Simulation summary

Task: estimate the r2SCAN ΔSCF on r2SCAN+rVV10 geometries result for a surface Mo atom (bonded to 2 O, H and 10 Mo; 1.1 Å below the adsorbate-free surface's top heavy atom) beside the adsorbed product of the step NH3 → NH2* + H* (NH3 dissociates at a bond to H) on O-covered Mo(110) (0.50 ML, threefold sites, 2×1) (at a coverage of 0.89/nm²) (remark: the product may have lower forms).
Answer: binding energy E_b of the molybdenum 3d5/2 level with respect to the Fermi energy after calibration to one experimental line 228.30 eV, binding energy offset of the molybdenum 3d5/2 photoemission peak from the substrate's own peak 0.40 eV, initial-state part of BE(Mo 3d5/2) − BE(substrate Mo 3d5/2) 0.50 eV and core-hole screening contribution to the Mo 3d5/2 BE shift relative to the substrate signal -0.10 eV